DFT results

NaBeBO3 in P-1 | DFT (r2SCAN) | m*_DOS (electrons): 0.54 mₑ | N_c at 300 K: 1e+19 cm^-3 | energy distance from the lowest conduction band to the next: 2.21 eV | m_h*: 3.0 mₑ | hole density-of-states effective mass: 3.7 mₑ | effective DOS N_v (T = 300 K): 1.8e+20 cm^-3
BeGeLi2O4 in I-4 | DFT (r2SCAN) | m*_DOS (electrons): 0.53 mₑ | N_c at 300 K: 9.7e+18 cm^-3 | energy distance from the lowest conduction band to the next: 1.96 eV | m_h*: 2.5 mₑ | hole density-of-states effective mass: 3.0 mₑ | effective DOS N_v (T = 300 K): 1.3e+20 cm^-3
trippkeite As2CuO4 | DFT (r2SCAN) | m*_DOS (electrons): 9.9 mₑ | N_c at 300 K: 7.8e+20 cm^-3 | energy separation to the next conduction band of the same spin: 0.00 eV | energy separation to the opposite-spin conduction band minimum: 1.58 eV | m_h*: 3.0 mₑ | hole density-of-states effective mass: 8.4 mₑ
BeCu2SnTe4 in I-4 | r2SCAN+rVV10 | m*_DOS (electrons): 0.36 mₑ | N_c at 300 K: 5.4e+18 cm^-3 | energy distance from the lowest conduction band to the next: 1.25 eV | m_h*: 0.42 mₑ | hole density-of-states effective mass: 0.98 mₑ | effective DOS N_v (T = 300 K): 2.4e+19 cm^-3
LiSr2Te4Y in P2/m | r2SCAN+rVV10 | m*_DOS (electrons): 0.63 mₑ | N_c at 300 K: 1.2e+19 cm^-3 | energy distance from the lowest conduction band to the next: 1.47 eV | m_h*: 0.73 mₑ | hole density-of-states effective mass: 0.97 mₑ | effective DOS N_v (T = 300 K): 2.4e+19 cm^-3
K2O6PmPu in Fm-3m | DFT (r2SCAN) | m*_DOS (electrons): 19 mₑ | N_c at 300 K: 2e+21 cm^-3 | energy separation to the next conduction band of the same spin: 0.00 eV | m_h*: 4.0 mₑ | hole density-of-states effective mass: 24 mₑ | effective DOS N_v (T = 300 K): 2.9e+21 cm^-3
BaGa2Te4 in I422 | r2SCAN+rVV10 | m*_DOS (electrons): 0.24 mₑ | N_c at 300 K: 3e+18 cm^-3 | energy distance from the lowest conduction band to the next: 2.10 eV | m_h*: 0.62 mₑ | hole density-of-states effective mass: 0.98 mₑ | effective DOS N_v (T = 300 K): 2.4e+19 cm^-3
NiO8P2Te in P-1 | r2SCAN+U | m*_DOS (electrons): 16 mₑ | N_c at 300 K: 1.6e+21 cm^-3 | energy separation to the next conduction band of the same spin: 0.20 eV | m_h*: 3.1 mₑ | hole density-of-states effective mass: 3.0 mₑ | effective DOS N_v (T = 300 K): 1.3e+20 cm^-3
AuCl6InRb in C2 | r2SCAN+rVV10 | m*_DOS (electrons): 8.4 mₑ | N_c at 300 K: 6.1e+20 cm^-3 | energy separation to the next conduction band of the same spin: 1.80 eV | m_h*: 24 mₑ | hole density-of-states effective mass: 14 mₑ | effective DOS N_v (T = 300 K): 1.2e+21 cm^-3
K2O4PtRb in I-4m2 | DFT (r2SCAN) | m*_DOS (electrons): 8.8 mₑ | N_c at 300 K: 6.6e+20 cm^-3 | energy separation to the next conduction band of the same spin: 0.00 eV | m_h*: 5.5 mₑ | hole density-of-states effective mass: 5.0 mₑ | effective DOS N_v (T = 300 K): 2.8e+20 cm^-3
Ba2Ta2O7 in Cmcm | DFT (r2SCAN) | m*_DOS (electrons): 1.5 mₑ | N_c at 300 K: 4.8e+19 cm^-3 | energy distance from the lowest conduction band to the next: 0.03 eV | m_h*: 2.3 mₑ | hole density-of-states effective mass: 3.1 mₑ | effective DOS N_v (T = 300 K): 1.3e+20 cm^-3
AgS3SrY in C2/m | DFT (r2SCAN) | m*_DOS (electrons): 0.51 mₑ | N_c at 300 K: 9.1e+18 cm^-3 | energy distance from the lowest conduction band to the next: 0.68 eV | m_h*: 0.67 mₑ | hole density-of-states effective mass: 1.3 mₑ | effective DOS N_v (T = 300 K): 3.6e+19 cm^-3
C13H16ClN3O2S in P-1 | r2SCAN+rVV10 | m*_DOS (electrons): 9.4 mₑ | N_c at 300 K: 7.2e+20 cm^-3 | energy distance from the lowest conduction band to the next: 0.01 eV | m_h*: 6.2 mₑ | hole density-of-states effective mass: 4.3 mₑ | effective DOS N_v (T = 300 K): 2.2e+20 cm^-3
CoNbO5Sr in C2/c | r2SCAN+U | m*_DOS (electrons): 8.3 mₑ | N_c at 300 K: 6e+20 cm^-3 | energy separation to the next conduction band of the same spin: 0.00 eV | m_h*: 5.9 mₑ | hole density-of-states effective mass: 10 mₑ | effective DOS N_v (T = 300 K): 7.9e+20 cm^-3
LaSeCl in Pnma | r2SCAN+rVV10 | m*_DOS (electrons): 0.65 mₑ | N_c at 300 K: 1.3e+19 cm^-3 | energy distance from the lowest conduction band to the next: 0.68 eV | m_h*: 0.94 mₑ | hole density-of-states effective mass: 1.1 mₑ | effective DOS N_v (T = 300 K): 3e+19 cm^-3
BeP in C2/m | DFT (r2SCAN) | m*_DOS (electrons): 0.63 mₑ | N_c at 300 K: 1.3e+19 cm^-3 | energy distance from the lowest conduction band to the next: 3.18 eV | m_h*: 0.38 mₑ | hole density-of-states effective mass: 0.96 mₑ | effective DOS N_v (T = 300 K): 2.4e+19 cm^-3
CsLiSO3·2H2O in Cm | DFT (r2SCAN) | m*_DOS (electrons): 2.2 mₑ | N_c at 300 K: 8.3e+19 cm^-3 | energy distance from the lowest conduction band to the next: 0.69 eV | m_h*: 4.9 mₑ | hole density-of-states effective mass: 7.1 mₑ | effective DOS N_v (T = 300 K): 4.8e+20 cm^-3
HfO8P2Rb2 in P-3 | DFT (r2SCAN) | m*_DOS (electrons): 0.60 mₑ | N_c at 300 K: 1.2e+19 cm^-3 | energy distance from the lowest conduction band to the next: 0.33 eV | m_h*: 16 mₑ | hole density-of-states effective mass: 20 mₑ | effective DOS N_v (T = 300 K): 2.2e+21 cm^-3
Cs4AgI2Cl in P2/m | r2SCAN+rVV10 | m*_DOS (electrons): 1.6 mₑ | N_c at 300 K: 5e+19 cm^-3 | energy distance from the lowest conduction band to the next: 0.29 eV | m_h*: 3.4 mₑ | hole density-of-states effective mass: 3.7 mₑ | effective DOS N_v (T = 300 K): 1.8e+20 cm^-3
FeVO4 in I-4 | r2SCAN+U | m*_DOS (electrons): 4.1 mₑ | N_c at 300 K: 2.1e+20 cm^-3 | energy separation to the next conduction band of the same spin: 0.04 eV | m_h*: 7.9 mₑ | hole density-of-states effective mass: 9.2 mₑ | effective DOS N_v (T = 300 K): 7e+20 cm^-3
Ac3O8PmRb4 in R-3m | DFT (r2SCAN) | m*_DOS (electrons): 0.45 mₑ | N_c at 300 K: 7.5e+18 cm^-3 | energy distance from the lowest conduction band to the next: 0.06 eV | m_h*: 1.5 mₑ | hole density-of-states effective mass: 2.5 mₑ | effective DOS N_v (T = 300 K): 1e+20 cm^-3
Ag2GeMgSe4 in I-4 | r2SCAN+rVV10 | m*_DOS (electrons): 0.14 mₑ | N_c at 300 K: 1.3e+18 cm^-3 | energy distance from the lowest conduction band to the next: 1.58 eV | m_h*: 0.93 mₑ | hole density-of-states effective mass: 1.2 mₑ | effective DOS N_v (T = 300 K): 3.3e+19 cm^-3
CeNiRbSe3 in Cmcm | r2SCAN+rVV10 | m*_DOS (electrons): 8.5 mₑ | N_c at 300 K: 6.2e+20 cm^-3 | energy separation to the next conduction band of the same spin: 0.00 eV | m_h*: 8.9 mₑ | hole density-of-states effective mass: 10 mₑ | effective DOS N_v (T = 300 K): 8e+20 cm^-3
O4SnSr2 in Pbam | DFT (r2SCAN) | m*_DOS (electrons): 0.38 mₑ | N_c at 300 K: 6e+18 cm^-3 | energy distance from the lowest conduction band to the next: 1.22 eV | m_h*: 4.8 mₑ | hole density-of-states effective mass: 6.1 mₑ | effective DOS N_v (T = 300 K): 3.8e+20 cm^-3